First-principles data

At the transition-state theory on ωB97M-V//r2SCAN+rVV10 level, the reaction [C6H5N]H* + Hf(NEtMe)4 → [C6H5N]Hf(NEtMe)3* + HNEtMe (Hf(NEtMe)4 = tetrakis(ethylmethylamido)hafnium) at a full inhibitor layer of aniline (bound by aniline + OH* → C6H6N* + H2O; 4.2 per nm²), less one molecule per cell, on amorphous HfO2 with 6.7 OH per nm² (1.19 nm² cell, gas at 10 Pa) (remark: not checked against measurements; crowded by its periodic images; one patch of a glass that a learned potential made; with estimated vibrations) shows a log10 of the net rate per site in s⁻¹, ignoring competing reactions (150 °C) of -4.5, a log10 of the net rate per site in s⁻¹, ignoring competing reactions (250 °C) of -4.3 and a log10 of the net rate per site in s⁻¹, ignoring competing reactions (350 °C) of -4.2.
According to transition-state theory on r2SCAN+rVV10, the reaction SiH(NMe2)3 → Si(NMe2)3* + H* (SiH(NMe2)3 = tris(dimethylamino)silane) at a full inhibitor layer of aniline (bound by aniline → C6H6N* + ½ H2; 1.9 per nm²) on bare Ru(0001) surface (1.57 nm² cell, gas at 10 Pa) (remark: not checked against measurements; assumes that the H is carried off; from a constrained structure, not a true saddle; with estimated vibrations) has a log10 of the net rate per site in s⁻¹, ignoring competing reactions (150 °C) of 4.3, a log10 of the net rate per site in s⁻¹, ignoring competing reactions (250 °C) of 3.5 and a log10 of the net rate per site in s⁻¹, ignoring competing reactions (350 °C) of 2.4.
According to transition-state theory on rev-vdW-DF2//r2SCAN+rVV10, the reaction [C6H5N]H* + Hf(MeCp)2Me(OMe) → [C6H5N]Hf(MeCp)2(OMe)* + CH4 (Hf(MeCp)2Me(OMe) = methoxo(methyl)bis(methylcyclopentadienyl)hafnium) at a full inhibitor layer of aniline (bound by aniline → C6H6N* + ½ H2; 2.0 per nm²) on bare W(110) surface (1.48 nm² cell, gas at 10 Pa) (remark: not checked against measurements; a spectator ligand has slipped on or left its metal; with estimated vibrations) has a log10 of the net rate per site in s⁻¹, ignoring competing reactions (150 °C) of -7.6, a log10 of the net rate per site in s⁻¹, ignoring competing reactions (250 °C) of -7.0 and a log10 of the net rate per site in s⁻¹, ignoring competing reactions (350 °C) of -6.5.
According to transition-state theory on rev-vdW-DF2//r2SCAN+rVV10, the reaction Mo(CO)6 → Mo(CO)5* + CO at a full inhibitor layer of butylamine (bound by BuNH2 → C4H11N*; 1.7 per nm²) on non-crystalline Si$_3$N$_4$ with 4.3 surface NH$_2$ and 4.3 surface NH per square nanometer (1.16 nm² cell, gas at 10 Pa) (remark: not checked against measurements; its edge-sharing tetrahedra may be unusually reactive; one patch of a glass that a learned potential made; the reference layer relaxed to a lower form; the slab has a lower form; with estimated vibrations) has a log10 of the net rate per site in s⁻¹, ignoring competing reactions (150 °C) of -7.9, a log10 of the net rate per site in s⁻¹, ignoring competing reactions (250 °C) of -6.4 and a log10 of the net rate per site in s⁻¹, ignoring competing reactions (350 °C) of -5.4.
At the transition-state theory on optB88-vdW//r2SCAN+rVV10 level, the reaction O-H* + HfCl4 → O-HfCl3* + HCl at a full inhibitor layer of (dimethylamino)trimethylsilane (bound by SiMe3(NMe2) + H* → SiC3H9* + C2H7N; 2.8 per nm²), less one molecule per cell, on OH-terminated amorphous SiO$_2$ (4.1 OH nm⁻²) (1.45 nm² cell, gas at 10 Pa) (remark: not checked against measurements; one patch of a glass that a learned potential made; the slab has a lower form; with estimated vibrations) shows a log10 of the net rate per site in s⁻¹, ignoring competing reactions (150 °C) of 3.8, a log10 of the net rate per site in s⁻¹, ignoring competing reactions (250 °C) of 3.1 and a log10 of the net rate per site in s⁻¹, ignoring competing reactions (350 °C) of 2.6.
At the transition-state theory on optB88-vdW//r2SCAN+rVV10 level, the reaction Si-H* + Ru(tmm)(CO)3 → Si-Ru(CO)3(tmm·H)* (Ru(tmm)(CO)3 = tricarbonyl(trimethylenemethane)ruthenium) on H-terminated Si(100)-(2×1), one H per surface dimer atom (1.18 nm² cell, gas at 10 Pa) (remark: r2SCAN+rVV10 missed its lab check on sticking probabilities; from a constrained structure, not a true saddle; the product can fall back, so it assumes a further step that takes 1 s; with estimated vibrations) shows a log10 of the net rate per site in s⁻¹, ignoring competing reactions (150 °C) of -12.2, a log10 of the net rate per site in s⁻¹, ignoring competing reactions (250 °C) of -9.7, a log10 of the net rate per site in s⁻¹, ignoring competing reactions (350 °C) of -8.9 and a log10 of the net rate per site in s⁻¹, ignoring competing reactions (450 °C) of -9.5.
According to transition-state theory on optB88-vdW//r2SCAN+rVV10, the reaction SiMe2(NMe2)2 → C6H17N2Si* + H* (by C-H scission, on the surface's metal atoms; SiMe2(NMe2)2 = bis(dimethylamino)dimethylsilane) on TiN (100), bare (1.16 nm² cell, gas at 10 Pa) (remark: r2SCAN+rVV10 missed its lab check on sticking probabilities; assumes that the H is carried off; with estimated vibrations) has a log10 of the net rate per site in s⁻¹, ignoring competing reactions (150 °C) of -7.9, a log10 of the net rate per site in s⁻¹, ignoring competing reactions (250 °C) of -7.4, a log10 of the net rate per site in s⁻¹, ignoring competing reactions (350 °C) of -7.1 and a log10 of the net rate per site in s⁻¹, ignoring competing reactions (450 °C) of -6.8.
According to transition-state theory on rev-vdW-DF2//r2SCAN+rVV10, the reaction O-[C3H9Si]* + MoO2Cl2 → O-MoO2Cl* + [C3H9Si]Cl at a full inhibitor layer of hexamethyldisilazane (bound by SiMe3(NHSiMe3) + H* → SiC3H9* + SiC3H11N; 2.7 per nm²), less one molecule per cell, on OH-terminated amorphous Al$_2$O$_3$ (7.2 OH nm⁻²) (1.11 nm² cell, gas at 10 Pa) (remark: not checked against measurements; one patch of a glass that a learned potential made; the slab has a lower form; with estimated vibrations) has a log10 of the net rate per site in s⁻¹, ignoring competing reactions (250 °C) of -5.3, a log10 of the net rate per site in s⁻¹, ignoring competing reactions (400 °C) of -4.5 and a log10 of the net rate per site in s⁻¹, ignoring competing reactions (550 °C) of -4.0.